Simulation summary

formula; case; method; remark; result
Fd-3m Lu2Ti2O7(110) on Fm-3m HfO2(110); -; r2SCAN+rVV10 with HSE06 band edges; -; "band offset VBM(Lu₂Ti₂O₇) − VBM(HfO₂) -0.777 eV; band offset CBM(Lu₂Ti₂O₇) − CBM(HfO₂) -1.94 eV"
RuO₂(110) [P4₂/mnm]/TiO₂(110) [P4₂/mnm] interface; -; r2SCAN+rVV10; -; "shortest interfacial contact distance 1.96 Å; interface dipole barrier -0.788 eV"
ZnO/Mg₀.₁₈₇₅Cd₀.₀₆₂₅Zn₀.₇₅O, pseudomorphic on ZnO(101̄0); -; HSE06 with spin–orbit coupling; -; "band offset CBM(Mg₀.₁₈₇₅Cd₀.₀₆₂₅Zn₀.₇₅O) − CBM(ZnO) 0.0959 eV; theoretical energy gap of ZnO 2.47 eV; theoretical energy gap of Mg₀.₁₈₇₅Cd₀.₀₆₂₅Zn₀.₇₅O 2.72 eV"
Ia-3 Sc2O3(110) on Ia-3 Lu2O3(110); -; r2SCAN+rVV10 with HSE06 band edges; -; "band offset VBM(Sc₂O₃) − VBM(Lu₂O₃) 0.0486 eV; band offset CBM(Sc₂O₃) − CBM(Lu₂O₃) 0.0181 eV"
TaC(100) [Fm3̄m]/InAs(110) [F4̄3m] interface, lattice match 2; -; r2SCAN+rVV10; -; "shortest interfacial contact distance 2.74 Å; interface dipole barrier -0.928 eV"
auricupride (AuCu₃); (111) facet; r2SCAN; -; electron work function 4.89 eV
Sb₂Se₃(100) [Pnma]/FeP₂(101) [Pnnm] interface; -; r2SCAN+rVV10; -; "work of separation 0.777 J/m2; shortest interfacial contact distance 2.36 Å; interface dipole barrier -0.499 eV"
PtTe₂/ZrSeS bilayer; -; r2SCAN+rVV10 with HSE06 band edges; "unreliable, as it has next to no gap; this method failed a lab check: barrier for holes"; band offset VBM(ZrSeS) − VBM(PtTe₂) -1.39 eV
NaErS₂(101̄4) [R3̄m]/Ag₂ZnSnS₄(001) [I4̄2m] interface; -; r2SCAN+rVV10; -; "work of separation 0.776 J/m2; shortest interfacial contact distance 2.46 Å; interface dipole barrier -0.293 eV"
K₂PdCl₄(100) [P4/mmm]/InP(111)A [F4̄3m] interface, lattice match 3; -; r2SCAN+rVV10 with HSE06 band edges; -; "band offset VBM(K₂PdCl₄) − VBM(InP) -2.27 eV; band offset CBM(K₂PdCl₄) − CBM(InP) -0.606 eV"
P63/mmc V2AlC(0001) on Pmc21 AlInN2(100) [wurtzite (11-20)]; -; r2SCAN+rVV10 with HSE06 band edges; this method failed a lab check: a barrier's change between two metals on one substrate; "n-type Schottky barrier 0.0188 eV; p-type Schottky barrier 2.50 eV"
InGaN₂(100) [Pmc2₁] [wurtzite (11-20)]/AlP(110) [F4̄3m] interface; -; r2SCAN+rVV10; -; "work of separation 1.81 J/m2; shortest interfacial contact distance 1.77 Å; interface dipole barrier -1.37 eV"
LaOI/ZrSe₃ bilayer; -; r2SCAN+rVV10; -; "interfacial binding energy (Eb) 12.3 meV/Å^2; interlayer spacing 3.68 Å; interfacial dipole step ΔV -0.0296 eV"
I4/mmm WSi2(001) on C2/m NbAs2(001), fit 2; -; r2SCAN+rVV10; -; "shortest interfacial contact distance 2.45 Å; contact potential difference 0.613 eV"
GdAlO₃(001) [Pnma]/CsS(101) [Immm] interface, lattice match 3; -; r2SCAN+rVV10 with HSE06 band edges; 4f levels left out; "band offset VBM(GdAlO₃) − VBM(CsS) -1.10 eV; band offset CBM(GdAlO₃) − CBM(CsS) 3.03 eV"
Ti₉Se₂(010) [Pbam]/Cu(110) [Fm3̄m] interface, lattice match 2; -; r2SCAN+rVV10; -; "work of separation 2.43 J/m2; shortest interfacial contact distance 2.35 Å; contact potential difference -0.497 eV"
F-43m AlAs(110) on P3121 GeO2(10-10); -; r2SCAN+rVV10 with HSE06 band edges; -; "band offset VBM(AlAs) − VBM(GeO₂) 2.96 eV; band offset CBM(AlAs) − CBM(GeO₂) -0.495 eV"
Pnma PtGe(011) on Pna21 BeSiN2(100); -; r2SCAN+rVV10 with HSE06 band edges; this method failed a lab check: a barrier's change between two metals on one substrate; "n-type Schottky barrier 3.77 eV; p-type Schottky barrier 2.73 eV"
Fm-3m SrO(100) on F-43m NbRuSb(110); -; r2SCAN+rVV10; -; "work of separation 1.09 J/m2; shortest interfacial contact distance 1.97 Å; interface dipole barrier -2.88 eV"
P63/mmc Ti(10-10) on P63/mmc Mg(10-11); -; r2SCAN+rVV10; -; "work of separation 2.56 J/m2; shortest interfacial contact distance 2.84 Å; contact potential difference 0.210 eV"
Ru(0001) [P6₃/mmc]/KNO₃(112̄0) [R3m] interface; -; r2SCAN+rVV10; this method failed a lab check: work of separation; work of separation 0.631 J/m2
ZrSe₂(0001) [P3̄m1]/MoSe₂(0001) [P6₃/mmc] interface, lattice match 2; -; r2SCAN+rVV10; -; "work of separation 0.295 J/m2; shortest interfacial contact distance 3.48 Å; interface dipole barrier 0.254 eV"
GdScO₃(001) [Pnma]/CuInS₂(110) [I4̄2d] interface, lattice match 2; -; r2SCAN+rVV10; -; "work of separation 1.12 J/m2; shortest interfacial contact distance 2.09 Å; interface dipole barrier -0.842 eV"
Bi₂TeO₆(010) [Cmce]/GaP(100) [F4̄3m] interface; -; r2SCAN+rVV10; -; "work of separation 1.87 J/m2; shortest interfacial contact distance 1.58 Å; interface dipole barrier 2.01 eV"